Crystal	Theory	Result
film of AgScO₂(0001) [R3̄m] on SiS₂(100) [Ibam]	r²SCAN+rVV10 with HSE06 band edges	valence offset (film less substrate) 2.69 eV; conduction offset (film less substrate) 2.33 eV
ZnSe/Zn₀.₉₃₇₅Mg₀.₀₆₂₅S₀.₇₅Te₀.₂₅, strained to GaAs (001)	HSE06+SOC	electron barrier from the first layer into the second 0.104 eV; hole barrier from the first layer into the second -0.168 eV; computed first layer's gap 2.32 eV; computed second layer's gap 2.25 eV